{"compound": "ordered GaSb0.5P0.5", "space_group": "#115", "method": "r2SCAN", "band gap E_g neglecting spin-orbit coupling (r2SCAN) [eV]": 0.53}
{"compound": "Al2IrRhFe2Ti2", "space_group": "#115", "system": "193Ir Mössbauer spectrum", "method": "r2SCAN", "chemical isomer shift of Ir relative to iridium metal [mm/s]": 1.02}
{"compound": "CaLa2Cu9", "space_group": "R-3m", "method": "r2SCAN", "worst-axis ρ_0λ [×10⁻¹⁶ Ω m²]": 33.2}
{"compound": "SnCa2Se4", "space_group": "#62", "method": "r²SCAN+rVV10", "effective mass of electrons along the crystallographic b axis [m_0]": 0.60, "electron effective mass along [001] [m_0]": 0.99, "effective electron mass in the a direction [m_0]": 3.9}